Calculated properties

| Compound | Symmetry | Method | Bulk modulus B [GPa] |
|---|---|---|---|
| CuKSe | #194 | r²SCAN+rVV10 | 43 |